{"compound": "ThHf₂O₆", "space_group": "#12", "method": "r2SCAN", "shear modulus [GPa]": 64, "Young's modulus [GPa]": 167}
{"compound": "Ag₂HfCl₆", "space_group": "#162", "method": "r2SCAN+rVV10", "density [g/cm³]": 4.73, "energy above competing phases [meV/atom]": 9, "cohesive energy [eV/atom]": 3.83}
{"compound": "BaSrCu₄Te₄", "space_group": "#11", "method": "r2SCAN", "computed least direct gap [eV]": 0.98}
{"compound": "(1 0 1) LaOs₂B₂ surface", "space_group": "#70", "method": "r2SCAN", "surface energy [J/m2]": 1.97}
{"compound": "RhAs₁₁S₁₂Br₁₂", "space_group": "#1", "method": "HSE06+D3", "computed band gap with spin-orbit coupling [eV]": 2.22, "density [g/cm³]": 4.45, "energy above competing phases [meV/atom]": 53}
{"compound": "Ca₈Ni₁₅AlO₂₄(O₂)₈", "space_group": "#6", "method": "r2SCAN+U", "formation energy [eV/atom]": -1.44}
{"compound": "YSc₂SbO₇", "space_group": "#63", "system": "chlorine at an interstitial site", "method": "r2SCAN, against HSE06's band edges", "defect's donor level, below the conduction-band bottom [eV]": 3.12, "defect's acceptor level, above the valence-band top [eV]": 2.68, "defect's deepest level, from the nearer band edge [eV]": 2.66}
{"compound": "Al₁₃AsP₁₀S₃", "space_group": "#143", "method": "r2SCAN+rVV10", "shear modulus [GPa]": 43, "Young's modulus [GPa]": 108}
{"compound": "LiSn4Se8", "space_group": "R-3m", "method": "r2SCAN", "shear modulus [GPa]": 24, "Young's modulus [GPa]": 58}
{"compound": "(0001) MgInO₂ surface", "space_group": "#166", "method": "r2SCAN+U", "remark": "perhaps lowered by a distortion", "surface energy [J/m2]": 0.10}
{"compound": "MgZr₂TiN₄", "space_group": "#166", "method": "MS2", "formation energy [eV/atom]": -1.63}
{"compound": "Bi3SbS6", "space_group": "P21/m", "method": "r2SCAN+rVV10", "density [g/cm³]": 6.02, "cohesive energy [eV/atom]": 3.28}
{"compound": "BiMgO₃", "space_group": "#146", "method": "r2SCAN", "bulk modulus [GPa]": 123}
{"compound": "BaMoO₃", "space_group": "#123", "method": "r2SCAN+U", "largest atomic moment [μB]": 1.04, "magnetisation [T]": 0.00, "lead of parallel spins over the best other order [meV per magnetic atom]": -133.9}
{"compound": "Ba2Sc8Ir5Cu3", "space_group": "P4/nmm", "system": "(001) surface", "method": "r2SCAN", "surface energy [J/m2]": 0.21}
{"compound": "indium monoselenide", "space_group": "#166", "method": "r2SCAN+rVV10", "volume [Å³/atom]": 29.6}
{"compound": "CsLaNb₂O₇", "space_group": "#26", "method": "r2SCAN", "density [g/cm³]": 5.50, "energy above competing phases [meV/atom]": 2, "cohesive energy [eV/atom]": 6.50}
{"compound": "(1 0 1̄) Yb₄ZrN₄ surface", "space_group": "#10", "method": "r2SCAN", "surface energy [J/m2]": 1.36}
{"compound": "(0001) KTaN₂ surface", "space_group": "#166", "method": "r2SCAN+rVV10", "surface energy [J/m2]": 0.99}
{"compound": "CoRhGeO5", "space_group": "P21/c", "system": "(102) surface, no spin", "method": "r2SCAN", "surface energy [J/m2]": 1.42}
{"compound": "Cd₃Al₂Sn₃As₈", "space_group": "#217", "method": "r2SCAN+rVV10", "formation energy [eV/atom]": -0.23}
{"compound": "CsLaF₄", "space_group": "#62", "method": "r2SCAN", "volume [Å³/atom]": 18.1}
{"compound": "Sc₁₅VRu₈Pt₈", "space_group": "#216", "method": "r2SCAN", "shear modulus [GPa]": 68, "Young's modulus [GPa]": 178}
{"compound": "NaCuZnSiS4", "space_group": "I-4", "method": "HSE06", "computed band gap [eV]": 3.25}
{"compound": "Nb3MoCo2Ni2Si4", "space_group": "Pm", "method": "r2SCAN", "bulk modulus [GPa]": 221}
{"compound": "Hf₁₂TlPbGe₄C₆", "space_group": "#143", "method": "r2SCAN", "formation energy [eV/atom]": -0.79}
{"compound": "(1 1 1) Cs₂NaBiO₃ surface", "space_group": "#198", "method": "r2SCAN", "remark": "may be polar", "surface energy [J/m2]": 0.32}
{"compound": "GdBi₁₈Sb₅Se₃₆", "space_group": "#6", "method": "r2SCAN+rVV10", "Young's modulus [GPa]": 29}
{"compound": "Ni5Al6", "space_group": "Immm", "system": "(001) surface, no spin", "method": "r2SCAN", "work function [eV]": 4.77}
{"compound": "Ca₆HfO₈", "space_group": "#225", "method": "r2SCAN", "bulk modulus [GPa]": 109}
{"compound": "GeSi₇", "space_group": "#51", "method": "the study of doping limits (r2SCAN, against HSE06's band edges)", "n-type doping limit below the conduction-band bottom [eV]": -1.28, "p-type doping limit above the valence-band top [eV]": -1.44}
{"compound": "Ag₂CuSbS₄", "space_group": "#121", "system": "neutral vacant copper site", "method": "r2SCAN", "change of the net moment by a vacancy [μB]": 0.00}